First-principles data

HSE06 ΔSCF on r²SCAN+rVV10 geometries gives an N atom (in a molecule with no bond to the surface; bonded to 2 C and Ta; one of 5 alike) of intact adsorbed Ta(NMe2)5 on (101)-oriented α-cristobalite SiO2 with a single-silanol surface concentration of 4.9 × 10¹⁴ cm⁻² (at a coverage of 0.61/nm²) (remark: not checked against measurements; at best metastable, as a reacted form is lower) a core-level N 1s binding-energy shift (relative to N bonded to 2 C and Ta in gaseous Ta(NMe2)5, a mean over 5 such atoms) of -0.02 eV.